compound & system & functional & remark & areal density of contacts from the film's H to the electrode's Ru [per nm²] & shortest length of contacts from the film's H to the electrode's Ru [Å] & mean length of contacts from the film's H to the electrode's Ru [Å] & areal density of contacts from the film's O to the electrode's Ru [per nm²] & shortest length of contacts from the film's O to the electrode's Ru [Å] & mean length of contacts from the film's O to the electrode's Ru [Å] \\
\hline
a shorted capacitor of polar (Pca21) HfO2 (111) between Ru(0001) electrodes & 6 cation planes thick, hcp Ru strained to fit the film, abrupt single-domain model, polarization counted from cubic fluorite, with 1/2 H added for each outermost cation at its top interface, polarized away from the top interface, at the interface that the polarization points away from & r²SCAN+rVV10 & not checked against measurements & 4.5 & 1.62 & 1.63 & 8.9 & 2.00 & 2.21 \\